Computed values

* Pd₆SnPb (#166), (2+2) SL: r2SCAN meta-GGA volume 16.5 Å³ per atom
* Hf₂Ti₂Te₃Se₃ (#2), (2+2) SL: DFT (PBEsol) volume 22.9 Å³ per atom